formula  symmetry  system  theory  remark  result
Ir2CaB2  #70  (010) face, 4.6 Å film  DFT-LDA  -  work function 4.57 eV
InCoIrSc  #216  -  DFT (PBEsol)  -  density of states within about 0.4 eV of the Fermi energy 0.443 states/eV per atom
CrB-type VB  -  (100) face, 4.5 Å film  r2SCAN meta-GGA  -  average distance from each atom to its closest neighbor 1.951 Å; film thickness measured between the outermost atomic centers 2.875 Å; closest atom–atom distance 1.716 Å
Sn4AgPt3La2  #115  Ge-on-Sn substitution (Ge(Sn)) (site 2 of 3), 1 in 16  HSE06 hybrid DFT  -  substitution energy E_sub 0.10 eV
B2 AlSc  #221  -  HSE03  -  density of states within about 0.4 eV of the Fermi energy 0.385 states/eV per atom
Ni5Pd4  #139  (100) face, 7.8 Å film  HSE06 hybrid DFT  doubtful  work function 4.26 eV
SrPtWO6  P312  neutral O vacancy, 27-atom cell  HISS  -  computed largest spacing between adjacent energy levels near the Fermi level 4.141 eV; computed energy of the lowest unoccupied state relative to the highest occupied state 4.141 eV
InAgSe2  #166  Au-on-In substitution (Au(In)), 1 in 7  WC  doubtful: it includes the strain energy of another functional's geometry  substitution energy E_sub 1.74 eV
W2Zr  #194  -  r2SCAN+SOC  -  density of states within about 0.4 eV of the Fermi energy 0.559 states/eV per atom
In2AgAuNi  #156  (11-20) face, 6.6 Å film  HSE06 hybrid DFT  -  density of states within about 0.2 eV of the Fermi energy 0.480 states/eV per atom
PdRu4Si5  #123  -  HSE06 hybrid DFT  doubtful: it includes the strain energy of another functional's geometry  heat of formation -0.71 eV/atom
Sn11InO6F6Br6  #1  -  HISS  -  computed energy of the lowest unoccupied state relative to the highest occupied state 1.514 eV; maximum local spin moment 0.268 Bohr magnetons
Al16Ir7Ti6  #225  Au-on-Ti substitution (Au(Ti)), 1 in 6  MACE-MPA-0 (machine-learned potential)  -  substitution energy E_sub -0.17 eV
Y2CoAl4Ge2  I4/mmm  (001) surface, 9.7 Å film  HSE06 hybrid DFT  doubtful: it includes the strain energy of another functional's geometry  surface formation energy 1.04 J/m^2
Hf2ZrSn2Se10  P-1  Sb substituting for Se (next to 1 Hf and 2 Sn), 1 in 20  PET-OMat-S (machine-learned potential)  doubtful: it includes the strain energy of another functional's geometry  substitution energy E_sub 1.04 eV
antifluorite Mg2Ge  -  (110) face, 9.0 Å film  DFT-LDA  -  surface formation energy 0.88 J/m^2
Ru5Si3  Pbam  Co substituting for Ru (next to 7 Ru and 6 Si), 1 in 20  AM05  -  density of states within about 0.4 eV of the Fermi energy 0.776 states/eV per atom
GaZn3Au4Ba2  #115  -  rev-vdW-DF2  -  density of states within about 0.4 eV of the Fermi energy 0.476 states/eV per atom
ordered Hf0.5Zr0.5SnSe4  #156  S-on-Se substitution (S(Se)) (site 7 of 8), 1 in 32  PET-OMat-S (machine-learned potential)  doubtful: it includes the strain energy of another functional's geometry  substitution energy E_sub -0.32 eV
V3C2  #167  (0001) face, 9.1 Å film  HSE06 hybrid DFT  -  density of states within about 0.2 eV of the Fermi energy 0.508 states/eV per atom
Ga3Y5  #12  neutral missing Y atom (v(Y)) (site 3 of 4), 32-atom cell  DFT-LDA  -  density of states within about 0.4 eV of the Fermi energy 1.049 states/eV per atom
In3AuBa  #107  -  r2SCAN meta-GGA  -  volume per atom 27.9 A^3/atom
ordered MoSe1.75S0.25  #160  ultrathin sheet, 1 layer  GW (G0W0@r2SCAN)  -  computed electronic band gap 2.40 eV
InIr2Zr  #139  (100) face, 4.3 Å film  HSE06 hybrid DFT  -  computed electronic band gap 0.00 eV
ordered PbZr0.5Ti0.5O3  #8  Y-on-Zr substitution (Y(Zr)), 1 in 4  r2SCAN meta-GGA  -  substitution energy E_sub 2.78 eV
ZnMg2S2Se  #36  Cu-on-Zn substitution (Cu(Zn)), 1 in 8  r2SCAN+D4  doubtful: it includes the strain energy of another functional's geometry  substitution energy E_sub 2.12 eV
InScYN3  #59  (010) face, 7.1 Å film  DFT (PBEsol)  -  surface formation energy 1.01 J/m^2
Y2Ga2Se  R-3m  -  SevenNet-0 (machine-learned potential)  -  stiffness matrix element C44 31.64 GPa; νH 0.355; speed of sound (longitudinal, polycrystalline) 4.046 km s⁻¹; transverse wave speed cT in a polycrystalline solid 1.917 km s⁻¹; elastic-constant Debye temperature TD 226.7 K
Ru2ZrBa3O9  #194  Cl-on-O substitution (Cl(O)) (next to 2 Ru), 1 in 18  DFT (PBEsol)  -  substitution energy E_sub 2.03 eV
HfK2H6  #189  -  rSCAN  -  average electron effective mass 1.53 m_0
TiS5  #63  ultrathin sheet, 2 layers  rVV10  -  work function 5.37 eV
MnFePt4Ga2  P4/mmm  Al substituting for Fe, 1 in 4  r2SCAN+rVV10  doubtful: it includes the strain energy of another functional's geometry  substitution energy E_sub -1.52 eV